First-principles data

Ga₄TeSe₃ (P3m1), under uniaxial strain of -2.4% in the [11-20] direction by SevenNet-l3i5+D3(BJ) (machine-learned potential) => strain energy per atom 2.402 meV per atom, uniaxial stress σ (positive in tension) -1.235 GPa
ThPt2Ge2 (I4/mmm) by PET-OMat-S (machine-learned potential) => average volume per atom 19.4 A^3/atom
chalcopyrite ZnSiAs₂, with the lattice vectors of ZnGeAs₂ by HSE06 => calculated Eg^dir 1.552 eV; vs experimental value: unstrained ZnSiAs2 (I-42d): smallest direct gap = 2.13 eV (300 K, A transition, electroreflectance)
B2 FeCo (Pm-3m) by AM05 => DOS within ~0.2 eV of EF 0.692 states/eV per atom, mean carrier speed at the Fermi energy 3.460 10⁵ m/s, near-EF spin polarization -59.20 %, largest local magnetic moment (spin contribution) 2.715 μB; vs experimental value: ordered moment = 2.9 μB (for Fe, ordered alloy, neutron diffraction and magnetometer)